Computed values

Formula & Space group & System & Functional & Remark & Result \\
\hline
RaAs2O6 & P-31m & neutral O vacancy, 27-atom cell, from the pure elements & DFT-r2SCAN & - & E$_{form}$ 4.04 eV \\
Zr$_{3}$C & No. 166 & (11-20)-oriented surface, 6.5 Å film & DFT (LDA) & - & WF 3.40 eV \\
ordered Sr$_{1.25}$Ca$_{0.75}$Si & No. 6 & $\mathrm{Sc_{Sr}}$ (site 3 of 5), 1 in 10 & DFT-HSE06 & - & calculated widest gap in the density of states around E$_{F}$ 0.642 eV; calculated E$_{gap}$ (HOMO-LUMO) 0.000 eV \\
ordered Hf$_{1.5}$Zr$_{0.5}$V$_{2}$C$_{3}$N & No. 6 & - & r2SCAN+SOC & - & electronic density of states near the Fermi level (within about 0.4 eV) 0.371 states/eV per atom \\
Ga$_{5}$AuTi$_{6}$ & No. 71 & (001)-oriented surface, 5.9 Å film & DFT (LDA) & - & electronic density of states near the Fermi level (within about 0.2 eV) 1.338 states/eV per atom \\
Ir$_{6}$WNb & No. 187 & neutral $\mathrm{V_{Ir}}$ (site 2 of 2), 24-atom cell, from the pure elements & DFT-PBEsol & - & E$_{form}$ 2.92 eV \\
VTi$_{2}$Hf$_{2}$Se$_{10}$ & No. 12 & isolated sheet, 1 layer & HSE06+D3(BJ) & - & calculated band gap E$_{g}$ 0.00 eV \\
Ni$_{2}$PtCo$_{3}$ & No. 141 & - & EAM (force field) & - & bulk modulus B 189 GPa \\
Co$_{6}$Ti$_{5}$Sc & No. 71 & - & r2SCAN+rVV10 & - & electronic density of states near the Fermi level (within about 0.4 eV) 0.533 states/eV per atom; spin polarization near the Fermi level 61.39 %; highest spin magnetic moment among all atomic sites 1.384 μ_B \\
Al$_{2}$Ti$_{6}$P & No. 189 & neutral $\mathrm{V_{Ti}}$ (14-fold site), 54-atom cell & DFT-r2SCAN & - & electronic density of states near the Fermi level (within about 0.4 eV) 0.872 states/eV per atom \\
ThFr$_{2}$I$_{6}$ & No. 164 & (0001)-oriented surface, 13.7 Å film & GAM & - & electron affinity (EA) 3.29 eV \\
WTaSi$_{4}$ & No. 12 & $\mathrm{Sb_{Si}}$ (next to 5 Si, 4 Ta and 1 W), 1 in 24 & DFT-PBEsol & - & electronic density of states near the Fermi level (within about 0.4 eV) 0.244 states/eV per atom \\
HfSi$_{2}$O$_{6}$ & No. 15 & - & LAK & doubtful: it includes the strain energy of another functional's geometry & formation energy per atom -3.35 eV atom⁻¹ \\
Al2NP & P-4m2 & - & HISS & doubtful: the average over energy may be far from the value at the Fermi level itself, and can even change the other way & electronic density of states near the Fermi level (within about 0.4 eV) 0.026 states/eV per atom \\
TiSn$_{2}$Se$_{6}$ & No. 162 & - & DFT-HSE06 & doubtful: it includes the strain energy of another functional's geometry & formation energy per atom -0.59 eV atom⁻¹ \\
Zr3Au3Cu2 & P-62m & (10-10) surface, 17.8 Å film & SOGGA & - & WF 4.47 eV \\